Calculated properties

crystal & space group & system & theory & result \\
\hline
Cu₂Pd₃ & P4/mmm & - & HSEsol & density of states within about 0.2 eV of the Fermi level 0.487 states/eV per atom \\
CoPt4Ni & P4/mmm & (110) surface, 7.7 Å film & HSE & density of states within about 0.2 eV of the Fermi level 0.303 states/eV per atom; spin polarisation near the Fermi level 15.43 %; largest spin moment on one atom 2.523 μB \\